- cyclic C(CH$_{2}$CH$_{3}$)CHCH(O)CHCHCH adsorbed on the Mo(111) surface: rev-vdW-DF2 (remark: this method missed its lab check) E$_{f}$ [CH$_{4}$(g)/H$_{2}$O(g)/H$_{2}$(g) reference] 5.27 eV
- PH$_{2}$/Pt(111) adsorption system: RPBE//rev-vdW-DF2 (remark: the same calculation in rev-vdW-DF2 missed its lab check) formation energy relative to PH$_{3}$(g) and H$_{2}$(g) -1.46 eV